First-principles data

* the gas-phase dissociative electron attachment e⁻ + IrOCl4 → IrOCl3 + Cl⁻: B2GP-PLYP-D3(BJ)//ωB97X-D3(BJ) (remark: not checked against measurements) thermochemical onset at 0 K -2.22 eV
* dissociation of gas-phase BH(NH3) on electron capture into neutral H and a loose fragment complex of overall formula B(NH3)⁻: B2GP-PLYP-D3(BJ)//ωB97X-D3(BJ) (remark: not checked against measurements; a ground state's spin is unsure) thermochemical onset at 0 K -0.15 eV
* the gas-phase dissociative ionization e⁻ + SeH(CF3) → Se(CF3)⁺ + H + 2 e⁻: CCSD(T)//ωB97X-D3(BJ) (remark: not checked against measurements) thermochemical onset at 0 K 13.25 eV
* gas-phase negative ion formation via e⁻ + MoCl4I → MoCl3I⁻ + Cl: ωB97M-V//ωB97X-D3(BJ) (remark: not checked against measurements) thermochemical onset at 0 K -1.29 eV
* gas-phase negative ion formation via e⁻ + PO2Cl → PO2⁻ + Cl: CCSD(T)//ωB97X-D3(BJ) (remark: not checked against measurements) thermochemical onset at 0 K 0.03 eV
* fragmentation of gaseous Ga(OH2) into Ga⁻ and H2O upon electron attachment: r2SCAN-D4//ωB97X-D3(BJ) (remark: not checked against measurements; an atom's spin-orbit lowering may be too small) thermochemical onset at 0 K -0.18 eV
* gas-phase negative ion formation via e⁻ + GeClI2 → GeI2⁻ + Cl: r2SCAN-D4//ωB97X-D3(BJ) (remark: not checked against measurements) thermochemical onset at 0 K 0.44 eV
* SnF(g) + e⁻ → Sn(g) + F⁻(g): ωB97M-V//ωB97X-D3(BJ) (remark: not checked against measurements; an atom's spin-orbit lowering may be too small) thermochemical onset at 0 K 1.59 eV
* the gas-phase dissociative electron attachment e⁻ + SiH2BrI → SiHBrI + H⁻: PBE0-D3(BJ)//ωB97X-D3(BJ) (remark: not checked against measurements) thermochemical onset at 0 K 2.94 eV
* gas-phase dissociative ionization e⁻ + ScCl2(NEtMe) → ScCl2 + NEtMe⁺ (rearranged) + 2 e⁻: r2SCAN-D4//ωB97X-D3(BJ) (remark: not checked against measurements) thermochemical onset at 0 K 9.15 eV
* the gas-phase dissociative ionization e⁻ + Cr(PF3) → Cr⁺ + PF3 + 2 e⁻: r2SCAN-D4//ωB97X-D3(BJ) (remark: not checked against measurements) thermochemical onset at 0 K 7.57 eV
* the gas-phase dissociative ionization e⁻ + Y(tBu)Cl2 → YCl2 + tBu⁺ + 2 e⁻: r2SCAN-D4//ωB97X-D3(BJ) (remark: not checked against measurements) thermochemical onset at 0 K 9.10 eV
* gas-phase dissociative ionization e⁻ + AlMe(NH3) → Al(NH3) + CH3⁺ + 2 e⁻: B2GP-PLYP-D3(BJ)//ωB97X-D3(BJ) (remark: not checked against measurements; a structure keeps a stray imaginary mode) thermochemical onset at 0 K 12.67 eV
* the gas-phase dissociative electron attachment e⁻ + SiHBrI → SiBrI⁻ + H: CCSD(T)//ωB97X-D3(BJ) (remark: not checked against measurements) thermochemical onset at 0 K 0.43 eV
* the gas-phase dissociative ionization e⁻ + In(allyl) → In + allyl⁺ + 2 e⁻: PBE0-D3(BJ)//ωB97X-D3(BJ) (remark: not checked against measurements; a structure keeps a stray imaginary mode) thermochemical onset at 0 K 10.03 eV
* formation of the CoH2⁺/O⁻ ion pair (cation rearranged) in electron collisions with free Co(O)H2 molecules: PBE0-D3(BJ)//ωB97X-D3(BJ) (remark: not checked against measurements; the double hybrid and the other functionals disagree; a species has a lower, rearranged form; the neutral has a lower form) thermochemical onset at 0 K 8.82 eV
* GeF + H⁺ + 2e⁻ channel in the electron ionization of gas-phase GeHF: PBE0-D3(BJ)//ωB97X-D3(BJ) (remark: not checked against measurements) thermochemical onset at 0 K 16.35 eV
* gas-phase ion-pair formation e⁻ + InMe3(NH3) → InMe2(NH3)⁺ + CH3⁻ + e⁻: ωB97M-V//ωB97X-D3(BJ) (remark: not checked against measurements) thermochemical onset at 0 K 7.83 eV
* gas-phase ion-pair formation e⁻ + SnH(NMe2) → Sn(NMe2)⁺ + H⁻ + e⁻: PBE0-D3(BJ)//ωB97X-D3(BJ) (remark: not checked against measurements) thermochemical onset at 0 K 8.38 eV
* gas-phase dissociative ionization e⁻ + Si(nPr)Cl3 → Si(nPr)Cl2 + Cl⁺ + 2 e⁻: ωB97M-V//ωB97X-D3(BJ) (remark: not checked against measurements) thermochemical onset at 0 K 17.87 eV
* gas-phase dissociative ionization e⁻ + iPrNH2 → CH3CHNH2⁺ + CH3 + 2 e⁻, parent molecule: isopropylamine: r2SCAN-D4//ωB97X-D3(BJ) thermochemical onset at 0 K 8.90 eV
* gas-phase electron-impact dissociative ionization WO(NH2)2 + e⁻ → NH2⁺ + WO(NH2) + 2e⁻: B2GP-PLYP-D3(BJ)//ωB97X-D3(BJ) (remark: not checked against measurements) thermochemical onset at 0 K 15.81 eV
* gas-phase ion-pair formation e⁻ + SiH3(CH2SiMe3) → SiH3⁻ + CH2SiMe3⁺ (rearranged) + e⁻: ωB97M-V//ωB97X-D3(BJ) (remark: not checked against measurements) thermochemical onset at 0 K 8.71 eV
* gas-phase dissociative ionization e⁻ + Ru(CO)(PMe3) → Ru(CO)⁺ + PMe3 + 2 e⁻: PBE0-D3(BJ)//ωB97X-D3(BJ) (remark: not checked against measurements; a ground state's spin is unsure) thermochemical onset at 0 K 9.38 eV